Simulation summary

## 4H-SiC, Be atom occupying a Si lattice site next to a P atom occupying a C lattice site (Be_Si–P_C), 4H polytype, charge 0, spin 1/2, on the hexagonal site of Si and the quasi-cubic site of C, about C1 symmetry, nucleus: C with 4 Si at 1.88 to 1.90 Å, 5.97 Å from the atom with the most spin
HSE06 results
¹³C isotropic hyperfine parameter a_iso: 10.8 MHz
¹³C anisotropic hyperfine parameter b (A∥ = a + 2b): 4.57 MHz
integrated spin magnetization in the atom's Voronoi volume: 0.042 electrons
spin-up minus spin-down s occupation in the atom's PAW sphere: 0.002 electrons
l = 1 component of the spin population in the atom's PAW sphere: 0.025 electrons

## diamond (C), substitutional Al impurity next to a substitutional Mg impurity (Al_C–Mg_C), charge 0, spin 1/2, about Cs symmetry, nucleus: C with 4 C at 1.50 to 1.56 Å, 1.5 Å from the atom with the most spin, mean of 2 alike
r2SCAN on HSE06 geometries results
remark: in a test radical the isotropic part was over 25% off the all-electron value
¹³C isotropic hyperfine parameter a_iso: -5.37 MHz
¹³C anisotropic hyperfine parameter b (A∥ = a + 2b): 1.53 MHz